Calculated properties

At the binary-encounter-Bethe (BEB) theory on G0W0 levels//ωB97X-D3(BJ) level, gaseous GaMe(OtBu) (name: (tert-butoxo)(methyl)gallium) (remark: not checked against measurements) shows an electron energy at the peak of the ionization cross section of 75 eV.
At the binary-encounter-Bethe (BEB) theory on G0W0 levels//ωB97X-D3(BJ) level, gaseous NI (name: nitrogen monoiodide) (remark: not checked against measurements) shows an electron energy at the peak of the ionization cross section of 64 eV.